{"formula": "Rh", "sg": "Fm-3m", "case": "free-standing 1.21 nm thick (110) film, 9 atomic layers, 300 K, current along [001]", "xc": "PBEsol on rescaled r2SCAN geometries", "remark": "not checked against measurements; functionals differ widely on its moments", "conductance per unit width in the ballistic limit (Fermi energy shifted by -0.2 eV) [G₀/nm]": 20.1, "conductance per unit width in the ballistic limit (Fermi energy shifted by -0.1 eV) [G₀/nm]": 23.0, "conductance per unit width in the ballistic limit (Fermi energy shifted by +0.1 eV) [G₀/nm]": 25.2, "conductance per unit width in the ballistic limit (Fermi energy shifted by +0.2 eV) [G₀/nm]": 26.2}
{"formula": "the gas-phase dissociation TeMe(NCO) → Te(NCO) + CH3", "xc": "PBE0-D3(BJ)//ωB97X-D3(BJ)", "remark": "not checked against measurements", "dissociation energy at 0 K [eV]": 2.23}
{"formula": "α-quartz SiO2", "sg": "P3221", "case": "Ge on Si's site next to Ge on Si's site, charge -1, spin 1/2, about C1 symmetry, nucleus: O with 1 Si at 1.59 Å and 1 Ge at 1.79 Å, 1.79 Å from the atom with the most spin", "xc": "DD-PBE0 on HSE06 geometries", "remark": "this charge is never the stable one", "¹⁷O isotropic hyperfine coupling constant [MHz]": -29.6, "¹⁷O anisotropic hfi parameter (A∥ − a)/2 [MHz]": -3.95, "nuclear quadrupole coupling constant of ¹⁷O [MHz]": -5.81, "Voronoi spin population of the atom [electrons]": 0.023}
{"formula": "surface dissociation step CH3C* + * → CH2C* + H* on Al/Rh-terminated RhAl(110)", "xc": "harmonic transition-state theory on RPBE//rev-vdW-DF2", "log10 of the forward rate coefficient in s⁻¹ at 200 °C": 3.6, "log10 of the forward rate coefficient in s⁻¹ at 300 °C": 5.0, "log10 of the forward rate coefficient in s⁻¹ at 400 °C": 6.0, "log10 of the reverse rate constant in s⁻¹ at 300 °C, per site at unit coverages": 7.0}
{"formula": "MgO", "sg": "Fm-3m", "case": "F migration by the interstitial mechanism, path: the lowest for long-range travel, charge +1", "xc": "HSE06", "remark": "not checked against measurements", "migration barrier [eV]": 2.72, "volume of migration, defined as +∂Em/∂p [Å³]": 0.9, "minimum ∂Em/∂ε_biax over orientations, (001) plane, tensile strain positive [meV/%]": -138, "rate of change of the diffusion barrier with equibiaxial tensile strain in the (001) plane, highest value over orientations [meV/%]": 50, "min. dE_m/dε over orientations (uniaxial stress ∥ [110], tensile ε > 0) [meV/%]": -106, "(∂Em/∂ε)_max over orientations, uniaxial stress along [110], tension positive [meV/%]": 24}
{"formula": "β-Si3N4(0001) with 6.0 OH and 6.0 NH per nm²", "case": "reaction N-H* + Mo(C6H6)2 → N-Mo(C6H6)(C6H6·H)*, 1.50 nm² cell, gas at 10 Pa", "xc": "transition-state theory on optB88-vdW//r2SCAN+rVV10", "remark": "r2SCAN+rVV10 missed its lab check on sticking probabilities; a higher saddle may lie on the way; a lower path may exist; a structure isn't fully relaxed; from a constrained structure, not a true saddle; its electronic state is in doubt; the path runs on past a lower product; the path was followed in a higher electronic state; the product can fall back, so it assumes a further step that takes 1 s; the saddle may be that of another motion; the slab has a lower form; with estimated vibrations", "base-10 logarithm of the per-site net rate in s⁻¹ at 150 °C, assuming no competing reactions": -34.1, "base-10 logarithm of the per-site net rate in s⁻¹ at 250 °C, assuming no competing reactions": -30.2, "base-10 logarithm of the per-site net rate in s⁻¹ at 350 °C, assuming no competing reactions": -27.6, "base-10 logarithm of the per-site net rate in s⁻¹ at 450 °C, assuming no competing reactions": -25.6}
{"formula": "zinc-blende boron arsenide", "case": "phosphorus interstitial, with the pure elements as reservoirs", "xc": "rev-vdW-DF2 with HSE06 band edges", "remark": "a lower state may be missing; not converged with the cell's size; not checked against measurements", "formation energy (EF = Eg/2) [eV]": 6.54, "ground-state defect charge for EF − EV = Eg/2 [e]": -1}
{"formula": "molybdenite (molybdenum disulphide)", "sg": "P63/mmc", "case": "hafnium on the molybdenum site", "xc": "r2SCAN+rVV10", "remark": "the spin is unsure", "unpaired-electron count n_unp at a net charge of 0": 0.0, "unpaired-electron count n_unp at a net charge of -1": 1, "unpaired-electron count n_unp at a net charge of -2": 0.0, "on-site magnetic moment of Hf in the -1 charge state, integrated over the PAW sphere [Bohr magnetons]": 0.06}
{"formula": "gas-phase reaction GaCl2(NHEt) → GaHCl2 + HN=CHMe", "xc": "ωB97M-V//PBE0-D3(BJ)", "remark": "not checked against measurements", "ΔH‡_298K for a single step [kJ mol⁻¹]": 161.3, "ΔG‡ (298 K, 1 bar), one step [kJ mol⁻¹]": 166, "ΔG‡ (500 K, 1 bar), one step [kJ mol⁻¹]": 168, "ΔG‡ (700 K, 1 bar), one step [kJ mol⁻¹]": 169}
{"formula": "porous low-k organosilicate glass (SiCOH) with two methyl groups per three Si atoms (simulated as Si27C18O45H54)", "case": "reaction Si-CH3 + HF → Si-F + CH4 of one molecule with one Si-CH3 bond, at one 1.84 Å bond picked for a low transition state, with the attacked Si bonded to O at 1.62, O at 1.62, O at 1.63 and C at 1.84 Å, and the leaving C to H at 1.09, H at 1.09, H at 1.10 and Si at 1.84 Å at angles of 110°, 111° and 111° to the bond", "xc": "PBE0-D3(BJ) on r2SCAN+rVV10 geometries", "remark": "the glass is a bond-switching model", "calculated gamma-point energy gap of the simulation cell before exposure to the molecule [eV]": 7.70, "calculated HOMO–LUMO gap of the reactant-complex cell at Γ [eV]": 7.75, "calculated band gap Eg at Γ for the transition structure [eV]": 7.64, "calculated Γ-point band gap of the product supercell [eV]": 7.80}
{"formula": "fluorinated bixbyite In2O3(111), F areal density 3.4 × 10¹⁴ cm⁻²", "case": "reaction In* + F* + Sn(acac)2(g) → In(acac)* + SnF(acac)(g) at a top In atom (originally bonded to 3 O and 3 F), 1.78 nm² cell", "xc": "r2SCAN+rVV10", "remark": "not checked against measurements; a state may be metastable", "reaction energy of ligand uptake [eV]": -0.55}
{"formula": "the reaction Mo(PF3)4* → Mo(PF3)3* + PF3* on Mo(110)", "xc": "harmonic transition-state theory on r2SCAN+rVV10//rev-vdW-DF2", "remark": "the same calculation in rev-vdW-DF2 missed its lab check on barriers; an earlier saddle may be higher", "log10 of the forward rate coefficient in s⁻¹ at 200 °C": 8.7, "log10 of the forward rate coefficient in s⁻¹ at 300 °C": 9.3, "log10 of the forward rate coefficient in s⁻¹ at 400 °C": 9.8, "log10 of the reverse rate constant in s⁻¹ at 300 °C, per site at unit coverages": 1.9}
{"formula": "O at the coincidence interface of Mo(110) with Ti(0001)", "case": "one solute atom per 1.05 nm², matched at 15:14 surface cells, rotated by 0.4°, Ti strained by 1.4% and -0.6%", "xc": "r2SCAN", "remark": "this method missed its lab check; an idealized interface, with no sites tried inside the Ti; the partner has distorted; a lower, rearranged form isn't counted; the host has moments that may be an artifact", "solute-induced change in the work of separation per solute atom in the Rice-Wang model, solute on the Mo side after fracture (negative = embrittling) [eV]": 0.65, "areal change in interface separation energy caused by the solute, solute left on the Mo surface [J m⁻²]": 0.10}
{"formula": "gas-phase reaction Nb(NtBu)(OiPr)3 → Nb(NtBu)H(OiPr)2 + Me2CO", "xc": "PBE0-D3(BJ)", "remark": "not checked against measurements; the saddle lies below the separated products", "ΔH‡_298K for a single step [kJ mol⁻¹]": 190.4, "activation entropy ΔS‡ at T = 298 K and p = 1 bar for a single step [J/(mol K)]": 19}
{"formula": "CNH(ads) → NH(ads) + C(ads) on Ru(10-15)", "xc": "rev-vdW-DF2", "remark": "this method missed its lab check", "forward activation barrier from the adsorbed reactant [eV]": 1.10}
{"formula": "a-InGaZnO4 model prepared by cooling at 270 K/ps", "case": "O atom (neighbours Zn at 1.91 Å (which has 3 O), In at 2.00 Å (4 O), In at 2.13 Å (5 O); 2.77 Å from the defect) at an O vacancy holding one H (charge +1; as H on metal; the missing O was bonded to 1 In, 1 Ga and 2 Zn; nearest metals Ga at 1.9 Å, Zn at 2.4 Å, Zn at 2.5 Å, In at 2.8 Å and Ga at 3.3 Å)", "xc": "LAK on r2SCAN geometries", "remark": "such values missed their lab check; a learned potential made the glass", "C_Q(¹⁷O) [MHz]": 4.97, "EFG asymmetry parameter η": 0.80}
{"formula": "amorphous In-Zn oxide (In:Zn = 1:1)", "case": "In atom (bonded to 6 O at 2.14 to 2.32 Å), defect-free, quenched sample 1", "xc": "LAK on r2SCAN geometries", "remark": "such values missed their lab check, which had only other elements; a learned potential made the glass", "¹¹⁵In quadrupolar coupling constant C_Q [MHz]": 23}
{"formula": "acetylacetone (enol) adsorbed on fluorinated monoclinic HfO2(001), with 7.6 bridging F per nm²", "case": "coverage 0.95 per nm², intact", "xc": "HSE06-D3//r2SCAN+rVV10", "remark": "not checked against measurements; one of several forms of this termination; the surface is metastable, as it has a lower form", "E_ads (negative for stable adsorption) [eV]": -1.51}
{"formula": "rock-salt Al0.75Sc0.25N doped with 2.08 at.% Y (cation basis)", "case": "stress-free, one quasi-random Al35Sc12YN48 cell", "xc": "LDA", "remark": "the same calculation in r2SCAN+rVV10 missed its lab check", "E − Ewz [meV per formula unit]": 67.3}
{"formula": "clean (001) surface of germanium with 2×1 periodicity", "case": "reaction PH3(g) → PH2* + H* (dissociative adsorption; PH2 goes to the Ga atom and H to the Ge atom) at the two atoms of one dimer (bare Ge and bare Ga), 2.56 nm² cell", "xc": "rev-vdW-DF2//r2SCAN+rVV10", "remark": "not checked against measurements", "energy of reaction, from isolated reactants to product [eV]": -0.82}
{"formula": "alpha-aluminum oxide", "case": "vacancy on the oxygen sublattice, charge +2, atom: O with 4 Al at 1.87 to 1.97 Å, 2.4 Å from the defect", "xc": "PBEsol ΔSCF on r2SCAN geometries", "remark": "such values missed their lab check", "O 1s BE shift vs. pristine crystal [eV]": 1.00}
{"formula": "gaseous ZrO(OH)⁺", "case": "singlet, cation of: hydroxooxozirconium", "xc": "ωB97X-D3(BJ)", "harmonic normal-mode frequency no. 1 of 6 counted from the lowest [1/cm]": 239, "harmonic normal-mode frequency no. 2 of 6 counted from the lowest [1/cm]": 538, "harmonic normal-mode frequency no. 3 of 6 counted from the lowest [1/cm]": 612, "harmonic normal-mode frequency no. 4 of 6 counted from the lowest [1/cm]": 783, "harmonic normal-mode frequency no. 5 of 6 counted from the lowest [1/cm]": 1063, "harmonic normal-mode frequency no. 6 of 6 counted from the lowest [1/cm]": 3867}
{"formula": "decomposition of surface-bound SiFI2 to SiFI* and I* on Ru/Si-terminated CsCl-type RuSi (110)", "xc": "optB88-vdW//rev-vdW-DF2", "remark": "not checked against measurements", "reaction energy at infinite separation of the adsorbed species [eV]": 0.10}
{"formula": "cubic scandium trialuminide (Al3Sc)", "sg": "Pm-3m", "case": "L12 structure, in tension along [110], other stresses relaxed", "xc": "RPBE", "remark": "the same calculation in r2SCAN missed its lab check", "ideal strength in tension (first peak of the true stress vs. strain curve) [GPa]": 9.07}
{"formula": "the reaction MoF6* + SiCl3* → MoF5* + SiCl3F* on Si-terminated tetragonal MoSi2(112)", "xc": "harmonic transition-state theory on r2SCAN+rVV10//rev-vdW-DF2", "remark": "the same calculation in rev-vdW-DF2 missed its lab check on barriers; the path may rise further; only an estimate, as no saddle converged; further bonds break past the saddle", "lg(kf/s⁻¹) at 200 °C, site-normalised, unit coverages": 5.3, "lg(kf/s⁻¹) at 300 °C, site-normalised, unit coverages": 6.3, "lg(kf/s⁻¹) at 400 °C, site-normalised, unit coverages": 7.0, "log10 of the reverse rate constant in s⁻¹ at 300 °C, per site at unit coverages": 5.8}
{"formula": "free pair of neutral fluorine and lanthanum atoms", "case": "lowest electronic state found, relative to the separate atoms", "xc": "scalar-relativistic MP2", "remark": "not checked against measurements", "interatomic potential at 1.2 Å [eV]": 20.92, "interatomic potential at 1.3 Å [eV]": 10.33, "interatomic potential at 1.4 Å [eV]": 3.632, "interatomic potential at 1.5 Å [eV]": -0.714, "interatomic potential at 1.6 Å [eV]": -3.534}
{"formula": "O-vacancy defect near the interface of an amorphous SiO2 film on amorphous InGaZnO4 (model #2)", "case": "5.7 Å into the amorphous SiO2 from interface 1", "xc": "r2SCAN", "remark": "one site in one model; the same calculation in HSE06 missed its lab check", "(+2/0) charge transition level above the a-InGaZnO4 VBM [eV]": 0.78}
{"formula": "OH* adlayer on Si-terminated ZrSi2(021) (cell axes c < a < b)", "case": "0.92 nm² cell", "xc": "RPBE//rev-vdW-DF2", "remark": "not checked against measurements; the surface itself rearranges; may be far too high, as forms that rebuild the surface were set aside", "mean formation energy per adsorbate at 15.3 per nm², against H2O(g) and H2(g) [eV]": -0.66, "mean formation energy per adsorbate at 19.7 per nm², against H2O(g) and H2(g) [eV]": -0.44}
{"formula": "rutile TiO2 supercell (8 formula units) with 2 Zr substituting for Ti", "case": "one quasi-random cell, stress-free, space group P1, the ideal rutile cell's axes a ≤ b", "xc": "r2SCAN+rVV10", "remark": "this method missed its lab check; the cell is polar, so this may be a frozen ferroelectric's response; undoped rutile TiO2 comes out much too soft", "a-axis soft-mode frequency [1/cm]": 58, "soft-mode frequency along the b axis [1/cm]": 45, "soft-mode frequency ωs in the c direction [1/cm]": 188, "soft-mode fraction of the ionic dielectric constant along a": 0.15, "fractional soft-mode contribution to ε_ion along b": 0.33, "c-axis soft-mode contribution normalized to the c-axis ionic dielectric constant": 0.64}
{"formula": "gaseous Rh(C2H4)", "case": "name: (ethylene)rhodium", "xc": "ωB97M-V//ωB97X-D3(BJ)", "ΔE_relax (cation, neutral geometry → cation geometry) [eV]": -0.21}
{"formula": "*HCHO → *HCO + *H over Pt(111)", "xc": "RPBE//rev-vdW-DF2", "remark": "the reactant is unbound in this method, so this means little", "forward activation barrier from the adsorbed reactant [eV]": 0.12}
{"formula": "a-In-Ga-O (cation ratio In:Ga = 1:5)", "case": "Ga atom (bonded to 4 O; to 5 O without the defect; 3.39 Å from the defect) at an O vacancy (charge +2; the missing O was bonded to 2 In and 2 Ga; nearest metals Ga at 2.0 Å, In at 2.4 Å, In at 3.0 Å, Ga at 3.1 Å and In at 3.3 Å)", "xc": "r2SCAN", "remark": "not checked against measurements; a learned potential made the glass; includes a lasting rearrangement of the glass; without the cell's charged background, about 0.2 eV higher per unit of positive charge; with the core hole its sign may differ", "ΔEB(Ga 1s, initial state) with respect to the pristine-film Ga average [eV]": -0.07, "initial-state gallium 1s core-electron binding energy minus that of the same atom without the defect [eV]": -0.04}